Simulation summary

Crystal, Symmetry, System, Theory, Remark, E_f [eV]
TaNbO₅, "P2₁/m, #11", "neutral O vacancy (V_O) (site 3 of 4), 28-atom cell, from the pure elements", PBE, -, 5.65
MoCrC₂, "P6₃/mmc, #194", "neutral Mo-on-Cr antisite (Mo_Cr), 32-atom cell, from the pure elements", LDA, doubtful: it includes the strain energy of another functional's geometry, -0.05
ditantalum silicide, "I4/mcm, #140", "neutral H interstitial (Hᵢ), 24-atom cell, Ta-rich", PBEsol, -, -0.10
Pt₄SiGe₃, "Pm, #6", "neutral Pt vacancy (V_Pt) (site 3 of 4), 32-atom cell, from the pure elements", PBE, doubtful: it includes the strain energy of another functional's geometry, 1.07
In₃Ga₂P₄As, "Cm, #8", "neutral As-on-P antisite (As_P) (site 4 of 4), 30-atom cell, from the pure elements", PBE+D3(BJ), doubtful: it includes the strain energy of another functional's geometry, 0.00
Ga₂Te₂S, "Cc, #9", "neutral Ga vacancy (V_Ga) (next to 2 S and 2 Te), 40-atom cell, from the pure elements", PBEsol+D3, doubtful: it includes the strain energy of another functional's geometry, 2.49
CdBiO₂Br, "P2₁/m, #11", "neutral Cd vacancy (V_Cd), 30-atom cell, from the pure elements", PBEsol, -, 4.71
GeSb2Se4, R-3m, "neutral Ge vacancy, 28-atom cell, from the pure elements", r2SCAN+rVV10, doubtful: it includes the strain energy of another functional's geometry, 0.48